Calculated properties

Task: estimate the r2SCAN+rVV10 result for a free-standing (001) film of 8 cation layers cut from monoclinic (P21/c) Hf0.5Zr0.5O2 (Hf and Zr in alternate planes, bare) (remark: not checked against measurements; the k-mesh can miss a band edge).
Answer: ionisation potential referenced to the higher of the two faces' vacuum levels 7.31 eV, ionization potential (IP) at the face with the lower vacuum level 7.14 eV, electron affinity of the surface with the higher vacuum level 3.51 eV, depth of the conduction band minimum below the lower of the two surface vacuum levels 3.34 eV and computed band gap (counting any surface states) 3.8 eV

Task: estimate the r2SCAN+rVV10 result for a free-standing (111) film of 3 cation layers cut from polar orthorhombic (Pca21) HfO2 (polar axis c, with 4 H2O taken up on each face and 1 × (H⁺ taken off on the positive face and H⁺ added on the negative face) per 45 Å² cell) (remark: not checked against measurements; some molecules are loosely bound and turn easily; sensitive to the arrangement of H; the k-mesh can miss a band edge).
Answer: ionization energy at the positive polar face 6.18 eV and ionisation energy I of the surface with negative bound charge 5.31 eV

Q: What does one-shot HSE06 on r2SCAN+rVV10 orbitals and geometries give for a free-standing (100) slab of antipolar orthorhombic (Pbca) ZrO<sub>2</sub> with 6 cation layers (indexed on a 10.1 × 5.3 × 5.1 Å cell, with 3 H2O taken up on each face per 27 Å² cell) (remark: this method missed its lab check; some molecules are loosely bound and turn easily; sensitive to the arrangement of H; the k-mesh can miss a band edge)?
A: The ionisation energy from the bulk band edge (mean of both faces) is 7.25 eV.

Task: estimate the one-shot HSE06 on r2SCAN+rVV10 orbitals and geometries result for a free-standing α-PbO<sub>2</sub>-type (Pbcn) TiO<sub>2</sub>(001) slab with 4 cation layers (indexed on a 4.5 × 5.5 × 4.9 Å cell, bare) (remark: not checked against measurements; the k-mesh can miss a band edge).
Answer: mean IE of the two faces 8.00 eV

Task: estimate the one-shot HSE06 on r2SCAN+rVV10 orbitals and geometries result for a vacuum-separated HfO<sub>2</sub> (001) slab containing 6 cation layers and constructed from the monoclinic structure (space group P21/c) (2×1 cell, bare, doped with 2 La for Hf and 1 O vacancy per 53 Å² cell, dopants in the middle layers) (remark: not checked against measurements; the doped film is only metastable; the k-mesh can miss a band edge).
Answer: ionisation potential referenced to the higher of the two faces' vacuum levels 8.20 eV, ionization potential (IP) at the face with the lower vacuum level 7.59 eV, electron affinity of the surface with the higher vacuum level 3.33 eV, depth of the conduction band minimum below the lower of the two surface vacuum levels 2.72 eV and computed band gap (counting any surface states) 4.9 eV

Task: estimate the one-shot HSE06 on r2SCAN+rVV10 orbitals and geometries result for a substrate-free alpha-Al<sub>2</sub>O<sub>3</sub> film (R-3c corundum) with (11-20) orientation and 6 layers of cations (indexed on a 4.8 × 4.8 × 13.0 Å cell, bare) (remark: this method missed its lab check; the k-mesh can miss a band edge).
Answer: ionisation energy from the bulk band edge (mean of both faces) 9.64 eV

Task: estimate the r2SCAN+rVV10 result for an isolated slab with 6 metal-atom layers built from bulk P42/nmc HfO<sub>2</sub> in the (101) orientation (indexed on a 3.6 × 3.6 × 5.2 Å cell, bare, doped with 2 In for Hf and 1 O vacancy per 45 Å² cell, dopants in the middle layers) (remark: not checked against measurements; the doped film is only metastable; the k-mesh can miss a band edge).
Answer: ionisation potential referenced to the higher of the two faces' vacuum levels 7.15 eV, ionization potential (IP) at the face with the lower vacuum level 6.48 eV, electron affinity of the surface with the higher vacuum level 3.53 eV, depth of the conduction band minimum below the lower of the two surface vacuum levels 2.86 eV and computed band gap (counting any surface states) 3.6 eV

Task: estimate the r2SCAN+rVV10 result for a free-standing (0001) film of 6 cation layers cut from wurtzite (P63mc) AlN (2×2 cell, with 3 × (OH⁻ added on the positive face and H⁺ added on the negative face) per 33 Å² cell) (remark: not checked against measurements; sensitive to the arrangement of H; the k-mesh can miss a band edge).
Answer: ionization energy at the positive polar face 5.37 eV, ionisation energy I of the surface with negative bound charge 3.76 eV, χ (P⁺ surface) 2.39 eV, electron affinity χ of the negatively poled surface 0.78 eV and computed band gap (counting any surface states) 3.0 eV